Calculated properties

Q: What does HSE06 give for interstitial germanium diffusion in rhombohedral lanthanum aluminate (space group R-3c, rhombohedral) (path: the lowest for long-range travel along one line, charge +4) (remark: rough, as the host's stress is far from linear; a rival form or path lies close; not checked against measurements)?
A: The activation volume for migration (positive when the barrier increases with pressure) is 4.6 Å^3, the strain derivative of the migration barrier for biaxial strain in the (001) plane (tensile positive) is -81 meV/%, the min. dE_m/dε over orientations (uniaxial stress ∥ [100], tensile ε > 0) is -140 meV/% and the maximum strain derivative of the migration barrier over orientations, uniaxial stress along [100] (tensile strain positive) is 138 meV/%.

Q: What does GGA-PBEsol give for interstitial cobalt diffusion in baddeleyite (zirconia) (path: the lowest for long-range travel within one plane, charge +3) (remark: a change of spin could lower the barrier; a rival form or path lies close; not checked against measurements)?
A: The activation volume for migration (positive when the barrier increases with pressure) is 16.6 Å^3.

Task: estimate the GGA-PBEsol result for vacancy-assisted diffusion of substitutional tungsten on cobalt sites in hcp cobalt (path: the lowest for long-range travel) (remark: the same calculation in RPBE missed its lab check).
Answer: activation volume for migration (positive when the barrier increases with pressure) 1.1 Å^3, strain derivative of the migration barrier for biaxial strain in the (001) plane (tensile positive) -20 meV/%, min. dE_m/dε over orientations (uniaxial stress ∥ [100], tensile ε > 0) -45 meV/% and maximum strain derivative of the migration barrier over orientations, uniaxial stress along [100] (tensile strain positive) 57 meV/%

Q: What does r²SCAN give for interstitial silicon diffusion in ZB gallium arsenide (path: the lowest for long-range travel, charge 0) (remark: a rival form or path lies close; this method missed its lab check)?
A: The activation volume for migration (positive when the barrier increases with pressure) is -2.5 Å^3, the lowest slope of migration energy vs. tensile biaxial strain in the (001) plane among hop orientations is -13 meV/%, the maximum ∂E_m/∂ε_biax over orientations, (001) plane, tensile strain positive is 64 meV/%, the min. dE_m/dε over orientations (uniaxial stress ∥ [110], tensile ε > 0) is -9 meV/% and the maximum strain derivative of the migration barrier over orientations, uniaxial stress along [110] (tensile strain positive) is 35 meV/%.

Q: What does GGA-PBEsol give for Ca migration by the interstitial mechanism in rutile GeO2 (space group P42/mnm) (path: the lowest for long-range travel along one line, charge +2) (remark: a rival form or path lies close; not checked against measurements)?
A: The activation volume for migration (positive when the barrier increases with pressure) is 1.7 Å^3, the strain derivative of the migration barrier for biaxial strain in the (001) plane (tensile positive) is -233 meV/%, the min. dE_m/dε over orientations (uniaxial stress ∥ [100], tensile ε > 0) is -110 meV/% and the maximum strain derivative of the migration barrier over orientations, uniaxial stress along [100] (tensile strain positive) is -6 meV/%.

Task: estimate the GGA-PBEsol result for vacancy-assisted diffusion of substitutional tungsten on nickel sites in fcc nickel (path: the lowest for long-range travel) (remark: the same calculation in RPBE missed its lab check).
Answer: activation volume for migration (positive when the barrier increases with pressure) -0.5 Å^3, lowest slope of migration energy vs. tensile biaxial strain in the (111) plane among hop orientations -13 meV/%, maximum ∂E_m/∂ε_biax over orientations, (111) plane, tensile strain positive 33 meV/%, min. dE_m/dε over orientations (uniaxial stress ∥ [100], tensile ε > 0) -83 meV/% and maximum strain derivative of the migration barrier over orientations, uniaxial stress along [100] (tensile strain positive) 45 meV/%

Q: What does r²SCAN give for vacancy-assisted diffusion of substitutional sulfur on oxygen sites in β-gallium oxide (space group C2/m, monoclinic) (path: the lowest for long-range travel along one line, charge 0) (remark: a rival form or path lies close; a doubtful electronic state; not checked against measurements)?
A: The activation volume for migration (positive when the barrier increases with pressure) is 5.7 Å^3, the strain derivative of the migration barrier for biaxial strain in the (001) plane (tensile positive) is -166 meV/% and the strain sensitivity of the diffusion (migration) barrier, ∂E_m/∂ε, uniaxial stress along [100], tension positive is 1 meV/%.

Q: What does GGA-PBEsol give for interstitial silicon diffusion in alpha-calcium fluoride (path: the lowest for long-range travel, charge 0) (remark: a rival form or path lies close; not checked against measurements)?
A: The activation volume for migration (positive when the barrier increases with pressure) is 1.4 Å^3, the lowest slope of migration energy vs. tensile biaxial strain in the (001) plane among hop orientations is -77 meV/%, the maximum ∂E_m/∂ε_biax over orientations, (001) plane, tensile strain positive is 44 meV/%, the min. dE_m/dε over orientations (uniaxial stress ∥ [110], tensile ε > 0) is -93 meV/% and the maximum strain derivative of the migration barrier over orientations, uniaxial stress along [110] (tensile strain positive) is 54 meV/%.

Task: estimate the r²SCAN result for vacancy-assisted diffusion of substitutional molybdenum on gold sites in Au (gold) (space group Fm-3m, cubic) (path: the lowest for long-range travel) (remark: the same calculation in PBEsol missed its lab check).
Answer: activation volume for migration (positive when the barrier increases with pressure) 4.0 Å^3, lowest slope of migration energy vs. tensile biaxial strain in the (111) plane among hop orientations -34 meV/%, maximum ∂E_m/∂ε_biax over orientations, (111) plane, tensile strain positive -8 meV/%, min. dE_m/dε over orientations (uniaxial stress ∥ [100], tensile ε > 0) -63 meV/% and maximum strain derivative of the migration barrier over orientations, uniaxial stress along [100] (tensile strain positive) 28 meV/%

Task: estimate the HSE06 result for vacancy-assisted diffusion of substitutional oxygen on nitrogen sites in zinc-blende boron nitride (path: the lowest for long-range travel, charge +2) (remark: the pair may not be bound; a rival form or path lies close; not checked against measurements).
Answer: activation volume for migration (positive when the barrier increases with pressure) 5.3 Å^3, lowest slope of migration energy vs. tensile biaxial strain in the (001) plane among hop orientations -399 meV/%, maximum ∂E_m/∂ε_biax over orientations, (001) plane, tensile strain positive 48 meV/%, min. dE_m/dε over orientations (uniaxial stress ∥ [110], tensile ε > 0) -224 meV/% and maximum strain derivative of the migration barrier over orientations, uniaxial stress along [110] (tensile strain positive) 159 meV/%